Computed values

LAK on r²SCAN geometries predicts that an O atom (bonded to 3 Ga; 2.96 Å from the defect) at interstitial H (charge +1; as a hydroxyl; nearest metals Ga at 2.4 Å, Ga at 2.5 Å, Zn at 2.7 Å, Ga at 3.0 Å and Ga at 3.1 Å) in glassy InGaZnO4 (remark: such values missed their lab check; a learned potential made the glass) has a ¹⁷O NMR quadrupolar coupling parameter C_Q of 4.39 MHz.